Q: What does HSE06 hybrid DFT give for S(O) in monoclinic hafnium oxide (charge +1, spin 1/2, on the O site with 3 Hf at a mean 2.08 Å, about C1 symmetry, nucleus: O with 3 Hf at 2.07 to 2.14 Å, 2.58 Å from the atom with the most spin) (remark: this charge is never the stable one)?
A: The principal ¹⁷O hyperfine value (smallest in size) is -1.23 MHz, the principal ¹⁷O hyperfine value (middle in size) is -1.44 MHz, the principal ¹⁷O hyperfine value (largest in size) is -14.5 MHz and the core-polarization part of the isotropic ¹⁷O hyperfine coupling is 3.40 MHz.

Q: What does HSE06 hybrid DFT give for a C(O)-Mg(Si) pair in alpha-quartz silica (charge 0, spin 1, about C1 symmetry, nucleus: O with 1 C at 1.35 Å, 1 Si at 1.69 Å and 1 Mg at 2.13 Å, 1.35 Å from the atom with the most spin) (remark: the ground state is unsure)?
A: The principal ¹⁷O hyperfine value (smallest in size) is 8.33 MHz, the principal ¹⁷O hyperfine value (middle in size) is -10.9 MHz, the principal ¹⁷O hyperfine value (largest in size) is -21.5 MHz and the core-polarization part of the isotropic ¹⁷O hyperfine coupling is 11.7 MHz.